{"compound": "low quartz (silicon dioxide)", "system": "Sn_Si defect, net spin 0 μB at charge 0 and 1 μB at charge -1", "method": "hybrid DFT (HSE06)", "remark": "the same atoms are lower as another defect; one vibration describes it poorly; such values missed their lab check", "S (q = 0, from the q = -1 geometry)": 85, "ħω_eff, charge state q = 0, along the 0/-1 configuration coordinate [meV]": 21, "S (q = -1, from the q = 0 geometry)": 49, "ħω_eff, charge state q = -1, along the 0/-1 configuration coordinate [meV]": 26, "free-to-bound emission linewidth at 0 K (hole capture in charge state -1) [eV]": 0.63}